Calculated properties

CrB-type ScSi (space group Cmcm), at a pressure of 7.5 GPa; PBEsol; average DOS within approximately ±0.2 eV of the Fermi level: 0.497 states/eV per atom; average Fermi velocity: 4.443 10⁵ m/s
intermetallic TaMo5Pt2 (space group P-4m2); BEEF-vdW; average DOS within approximately ±0.2 eV of the Fermi level: 1.141 states/eV per atom
manganese cobalt telluride MnCoTe (space group F-43m); LDA; average DOS within approximately ±0.2 eV of the Fermi level: 0.468 states/eV per atom; average Fermi velocity: 4.108 10⁵ m/s; spin polarization ratio near the Fermi energy: 99.99 %; largest atomic spin magnetic moment: 3.337 μB
intermetallic YHfZn2 (space group P4/mmm); r2SCAN; average DOS within approximately ±0.2 eV of the Fermi level: 0.637 states/eV per atom; average Fermi velocity: 2.818 10⁵ m/s; intraband plasma frequency ω_p (isotropic average): 3.278 eV; unscreened plasma energy in the basal plane: 3.756 eV; c-axis Drude plasma frequency: 2.007 eV; orientation-averaged ρλ product: 17.92 10⁻¹⁶ Ω m²
intermetallic MgZr2Al (space group P4/mmm); LDA (VWN); average DOS within approximately ±0.2 eV of the Fermi level: 0.700 states/eV per atom; average Fermi velocity: 3.473 10⁵ m/s
intermetallic WRu2Ni (space group P4/mmm); r2SCAN; average DOS within approximately ±0.2 eV of the Fermi level: 0.523 states/eV per atom; average Fermi velocity: 5.034 10⁵ m/s
Mo4AlSiN2 (space group P-6m2), at the lattice parameters of Ti4AlSiN2; LDA; average DOS within approximately ±0.2 eV of the Fermi level: 0.973 states/eV per atom
intermetallic PtCo2Pd (space group P4mm); HLE17; average DOS within approximately ±0.2 eV of the Fermi level: 0.797 states/eV per atom; average Fermi velocity: 3.920 10⁵ m/s; spin polarization ratio near the Fermi energy: -67.48 %; largest atomic spin magnetic moment: 1.875 μB
CaRu3B2 (space group P6/mmm), on the lattice of CaCo3B2; LDA; average DOS within approximately ±0.2 eV of the Fermi level: 0.700 states/eV per atom
intermetallic ZrAuAl (space group P-6m2); r2SCAN; average DOS within approximately ±0.2 eV of the Fermi level: 0.526 states/eV per atom; average Fermi velocity: 4.658 10⁵ m/s; intraband plasma frequency ω_p (isotropic average): 4.268 eV; unscreened plasma energy in the basal plane: 3.711 eV; c-axis Drude plasma frequency: 5.207 eV; orientation-averaged ρλ product: 14.35 10⁻¹⁶ Ω m²
intermetallic Zr4Al (space group I4/m); r2SCAN+D3(BJ); average DOS within approximately ±0.2 eV of the Fermi level: 1.168 states/eV per atom
scandium zirconium gallium carbide Sc2ZrGaC (space group P4/mmm); r2SCAN; average DOS within approximately ±0.2 eV of the Fermi level: 0.376 states/eV per atom
BaIr2BAs (space group I4mm); r2SCAN+D3(BJ); average DOS within approximately ±0.2 eV of the Fermi level: 0.264 states/eV per atom
Hf2TaSn (space group Cmcm); PBEsol; average DOS within approximately ±0.2 eV of the Fermi level: 0.741 states/eV per atom; polycrystalline shear modulus in the Voigt-Reuss-Hill approximation: 54.09 GPa; modulus of elasticity (Hill average): 143.8 GPa; Poisson's ratio (Hill): 0.330; longitudinal wave velocity of the polycrystalline aggregate: 3.948 km/s; polycrystalline transverse sound velocity: 1.990 km/s
Cd6Ga2N (space group Fm-3m), on the lattice of Mg6Ga2N; PBEsol; average DOS within approximately ±0.2 eV of the Fermi level: 0.339 states/eV per atom
indium bismuth sulfide InBiS2 (space group P2/c); r2SCAN; average DOS within approximately ±0.2 eV of the Fermi level: 0.123 states/eV per atom